DFT results

[rev-vdW-DF2] Ta₂PdS₆ (space group C2/m): interlayer slip barrier per unit area = 5.08 meV/Å², sliding energy barrier (higher value if there are two interlayer gaps) = 5.08 meV/Å²
[DFT (r2SCAN)] Y₂MgCu₂(210) slab (space group P4/mbm): surface energy per unit area = 1.23 J/m^2
[DFT-PBEsol] BaCu₁₀P₄ (space group C2/m): shear modulus G = 43 GPa, Young's modulus (Y) = 116 GPa
[r2SCAN+rVV10] HgCd₂Te₃ (space group I-4m2): mean atomic volume = 34.6 Å³ per atom
[PET-MAD] LaY₃₁Ag₃₂ (space group Im-3m), temperature: 1200: max(αa, αb, αc) − min(αa, αb, αc) for 300–1200 K (MD, universal ML potential) = 0.0 ppm/°C
[DFT (r2SCAN)] GdNi₂Ga (space group Pna2₁): crystallographic density Dx = 8.95 g/cm³, ΔE vs. competing phases = 12 meV/atom, cohesive energy per atom = 4.55 eV/atom, density of states at the Fermi level = 0.63 per eV per atom
[r2SCAN+U] GeV₃O₉ (space group P4/ncc): largest atom-resolved magnetic moment = 0.67 Bohr magnetons, spontaneous magnetization = 0.00 T, E(lowest non-FM order) − E(FM) = -2 meV per magnetic atom
[r2SCAN0] Sr₁₆WSi₇O₃₂ (space group P1): largest atom-resolved magnetic moment = 0.47 Bohr magnetons, spontaneous magnetization = 0.03 T